Simulation summary

formula  space group  functional  thermopower at 600 K for hole doping of 10²⁰ cm⁻³ within the constant scattering time approximation [μV K⁻¹]  best-to-worst-axis S²σ ratio at 600 K, at the hole concentration that maximizes the best-axis S²σ  complexity factor N<sub>v</sub>*K* at an electron doping level of 10²⁰ cm⁻³ and T = 600 K  p-type N<sub>v</sub>*K* at 600 K and a carrier density of 10²⁰ cm⁻³
CrSi2  I4/mmm  Boltzmann transport at a constant relaxation time (r²SCAN's bands fitted to HSE06's, with spin-orbit coupling)  132  32.2  1.4  2.9